Simulation summary

formula  theory  excess volume [Å]  specific resistance [fΩ m²]
a Σ9(221) grain boundary in Rh with its roomy atom taken out  r2SCAN meta-GGA  0.363  0.439